m-HfO$_2$, sulfur-on-oxygen substitution (S$_{O}$), charge +3, spin 1/2, on the O site with 3 Hf at a mean 2.08 Å, about C1 symmetry, nucleus: O with 4 Hf at 2.10 to 2.26 Å, 2.89 Å from the atom with the most spin by DFT-HSE06 (remark: this charge is never the stable one) -> principal component of A(¹⁷O) with the smallest absolute value -2.77 MHz, oxygen-17 hyperfine interaction tensor eigenvalue with the middle absolute value -2.83 MHz, largest-magnitude principal value of the ¹⁷O hyperfine tensor -9.81 MHz, core correction A$_{1c}$ to the ¹⁷O Fermi-contact hyperfine coupling 1.68 MHz